According to r2SCAN+rVV10, the (310) facet of monoclinic Ti<sub>5</sub>N<sub>2</sub> (titanium nitride) (C2/c, #15) has an E<sub>vac</sub> − E<sub>F</sub> of 3.75 eV.
According to r2SCAN, the (10-10) facet of hexagonal Hf3 N2 Si1 (P6<sub>3</sub>/mmc, #194) has an E<sub>vac</sub> − E<sub>F</sub> of 2.96 eV.
According to r2SCAN, the (010) facet of monoclinic BaNi<sub>3</sub>As<sub>2</sub> (barium nickel arsenide) (C2/m, #12) (no spin) has an E<sub>vac</sub> − E<sub>F</sub> of 3.18 eV.
According to PBEsol, the (10-10) facet of MAX-phase Ti<sub>2</sub>GaC has an E<sub>vac</sub> − E<sub>F</sub> of 3.98 eV.
At the r2SCAN+rVV10 level, the (10-1) facet of monoclinic Ga1 S3 Se2 Y6 (C2/m, #12) shows an E<sub>vac</sub> − E<sub>F</sub> of 2.81 eV.
According to r2SCAN, the (001) facet of monoclinic Mo<sub>4</sub>N<sub>3</sub> (molybdenum nitride) (C2/m, #12) has an E<sub>vac</sub> − E<sub>F</sub> of 4.20 eV.
According to r2SCAN+rVV10, the (001) facet of tetragonal Sc<sub>4</sub>Bi<sub>2</sub>O (scandium bismuth oxide) (I4/mmm, #139) has an E<sub>vac</sub> − E<sub>F</sub> of 2.96 eV.
At the r2SCAN level, the (001) facet of tetragonal CaRh<sub>2</sub>Si<sub>2</sub> (calcium rhodium silicide) (I4/mmm, #139) shows an E<sub>vac</sub> − E<sub>F</sub> of 2.42 eV.
According to r2SCAN, the (20-1) facet of monoclinic Hf<sub>3</sub>NiGe<sub>3</sub> (hafnium nickel germanide) (C2/m, #12) (no spin) has an E<sub>vac</sub> − E<sub>F</sub> of 4.45 eV.
At the r2SCAN level, the (041) surface of Hf2Rh5Ga (Pbam) shows an E<sub>vac</sub> − E<sub>F</sub> of 4.59 eV.
According to r2SCAN, the (101) facet of layered perovskite Sr<sub>2</sub>MoO<sub>4</sub> has an E<sub>vac</sub> − E<sub>F</sub> of 2.60 eV.
At the r2SCAN level, the (201) surface of Th5Pd2 (C2/c) shows an E<sub>vac</sub> − E<sub>F</sub> of 3.32 eV.
According to r2SCAN, the (101) facet of tetragonal Nb<sub>4</sub>FeP (niobium iron phosphide) (P4/mcc, #124) has an E<sub>vac</sub> − E<sub>F</sub> of 4.01 eV.
At the r2SCAN+D4 level, the (001) facet of tetragonal Nb<sub>2</sub>Te (niobium telluride) (P4/nmm, #129) shows an E<sub>vac</sub> − E<sub>F</sub> of 3.88 eV.
According to r2SCAN, the (010) facet of orthorhombic Y<sub>5</sub>Te<sub>3</sub> (yttrium telluride) (Pnma, #62) has an E<sub>vac</sub> − E<sub>F</sub> of 3.12 eV.
At the r2SCAN level, the (114) surface of Mn3Co4Ga (I4/mmm) shows an E<sub>vac</sub> − E<sub>F</sub> of 4.51 eV.
At the PBEsol level, the (001) facet of monoclinic Nb<sub>2</sub>Cr<sub>2</sub>C<sub>3</sub> (niobium chromium carbide) (C2/m, #12) (no spin) shows an E<sub>vac</sub> − E<sub>F</sub> of 4.39 eV.
At the r2SCAN level, the (110) facet of monoclinic Th<sub>2</sub>Ni<sub>5</sub>B<sub>4</sub> (thorium nickel boride) (C2/m, #12) (no spin) shows an E<sub>vac</sub> − E<sub>F</sub> of 3.45 eV.
According to r2SCAN, the (100) facet of cubic Zr<sub>11</sub>Os<sub>4</sub> intermetallic (Fm-3m, #225) has an E<sub>vac</sub> − E<sub>F</sub> of 4.10 eV.
At the r2SCAN level, the (101) surface of ScMo2O6 (P42/mnm) shows an E<sub>vac</sub> − E<sub>F</sub> of 5.26 eV.
According to r2SCAN, the (113) surface of Ta2Pd9Ag (P4/mmm) has an E<sub>vac</sub> − E<sub>F</sub> of 4.91 eV.
According to r2SCAN, the (40-1) facet of monoclinic Ni<sub>4</sub>Au<sub>2</sub>Si<sub>7</sub> (nickel gold silicide) (C2/m, #12) (no spin) has an E<sub>vac</sub> − E<sub>F</sub> of 4.78 eV.
According to r2SCAN+rVV10, the (001) facet of tetragonal ScCuIn<sub>2</sub> intermetallic (I4/mmm, #139) has an E<sub>vac</sub> − E<sub>F</sub> of 4.25 eV.
According to r2SCAN, the (11-20) facet of rhombohedral Hf<sub>2</sub>CuAl<sub>3</sub> intermetallic (R-3m, #166) has an E<sub>vac</sub> − E<sub>F</sub> of 4.32 eV.
According to r2SCAN, the (121) facet of orthorhombic Ca<sub>2</sub>Rh<sub>3</sub>Si<sub>5</sub> (calcium rhodium silicide) (Ibam, #72) has an E<sub>vac</sub> − E<sub>F</sub> of 3.01 eV.
According to r2SCAN, the (51-1) facet of monoclinic Ag<sub>8</sub>Zn<sub>2</sub>Ga intermetallic (C2/m, #12) has an E<sub>vac</sub> − E<sub>F</sub> of 4.55 eV.
At the r2SCAN level, the (103) facet of orthorhombic MgCu<sub>2</sub>Ga<sub>3</sub> intermetallic (Immm, #71) shows an E<sub>vac</sub> − E<sub>F</sub> of 4.06 eV.
At the PBEsol level, the (210) surface of Ir2Si (Pnma) shows an E<sub>vac</sub> − E<sub>F</sub> of 5.12 eV.
At the r2SCAN level, the (10-11) facet of rhombohedral BaCu<sub>4</sub>As<sub>2</sub> (barium copper arsenide) (R-3m, #166) shows an E<sub>vac</sub> − E<sub>F</sub> of 3.58 eV.
At the r2SCAN level, the (013) facet of orthorhombic HfCuSi (hafnium copper silicide) (Pnma, #62) shows an E<sub>vac</sub> − E<sub>F</sub> of 4.21 eV.
According to r2SCAN, the (001) facet of tetragonal ZrFe<sub>2</sub>Si<sub>2</sub> (zirconium iron silicide) (I4/mmm, #139) has an E<sub>vac</sub> − E<sub>F</sub> of 3.52 eV.
At the r2SCAN+D4 level, the (0001) facet of rhombohedral Y<sub>4</sub>N<sub>3</sub> (yttrium nitride) (R-3m, #166) shows an E<sub>vac</sub> − E<sub>F</sub> of 4.34 eV.